Computed values

At the r2SCAN with HSE06 band edges level, Hg$_\text{Ag}$ in AgHg$_2$BS$_4$ in #31 shows a transition level (−1/+1) above E$_v$ of 1.50 eV and a transition level (−1/+1) below E$_c$ of 0.14 eV.
According to r2SCAN with HSE06 band edges, Al$_\text{Hf}$ in CeHf$_3$O$_8$ in #1 (Wyckoff position 1a (0.48, 0.51, 0.95)) (remark: further charges may be stable) has a transition level (−1/+3) above E$_v$ of 1.00 eV and a transition level (−1/+3) below E$_c$ of 2.65 eV.
According to r2SCAN+rVV10 with HSE06 band edges, V$_\text{Ba}$ in Ba$_4$SeS$_3$ in #65 (crystallographic position 4j, x/a = 0, y/b = 0.25, z/c = 0.5) (remark: further charges may be stable) has a transition level (−1/+2) above E$_v$ of 0.76 eV, a transition level (−1/+2) below E$_c$ of 2.23 eV, a double acceptor level (−2/−1) above E$_v$ of 1.07 eV and a double acceptor level (−2/−1) below E$_c$ of 1.93 eV.
At the HSE06 level, N$_\text{Se}$ in In$_4$Se$_3$ (tetraindium triselenide) in #58 (4g site at (0.35, 0.1, 0)) (remark: further charges may be stable) shows a transition level (−1/+1) above E$_v$ of 0.55 eV and a transition level (−1/+1) below E$_c$ of 0.05 eV.
According to r2SCAN with HSE06 band edges, V$_\text{O}$ in Bi$_3$Ga$_5$O$_{12}$ in #230 (remark: further charges may be stable) has a transition level (0/+2) above E$_v$ of 2.13 eV and a transition level (0/+2) below E$_c$ of 2.28 eV.
At the r2SCAN with HSE06 band edges level, V on Ta's site in Ta2O3(TeO3)2 in P21/c (site 4e at 0.37 0.0 0.6) (remark: further charges may be stable) shows a double acceptor level (−2/−1) above E$_v$ of 3.33 eV, a double acceptor level (−2/−1) below E$_c$ of 1.34 eV, a transition level (−4/−2) above E$_v$ of 4.38 eV and a transition level (−4/−2) below E$_c$ of 0.29 eV.
At the DD-RSH-CAM level, F$_\text{S}$ in Mg$_3$Se$_2$S in #9 shows a donor level (0/+1) above E$_v$ of 3.79 eV, a donor level (0/+1) below E$_c$ of 1.01 eV, an acceptor level (−1/0) above E$_v$ of 4.13 eV and an acceptor level (−1/0) below E$_c$ of 0.67 eV.
At the HSE06 level, P on As's site in Ta4Co5As5 in I-4 (site 8g at 0.09 0.21 0.75) shows a donor level (0/+1) above E$_v$ of 1.01 eV and a donor level (0/+1) below E$_c$ of 0.87 eV.